DFT results

1. TiNbCN [P-6m2], P-for-C substitution (P_{C}) (next to 5 Nb), with 8.33% phosphorus: mTASK electronic density of states near the Fermi level (within about 0.4 eV) 0.444 states/eV per atom
2. Y₃ZnGa₂ [P-3m1]: LDA electronic density of states near the Fermi level (within about 0.4 eV) 0.603 states/eV per atom
3. Ti5Al2C3 [R-3m], Zn substituting for Al, 1 in 8: PBEsol electronic density of states near the Fermi level (within about 0.4 eV) 0.394 states/eV per atom
4. Pt₂Si [P-62m], Al-for-Pt substitution (Al_{Pt}) (11-fold site), with 16.7% aluminum: vdW-DF-cx electronic density of states near the Fermi level (within about 0.4 eV) 0.236 states/eV per atom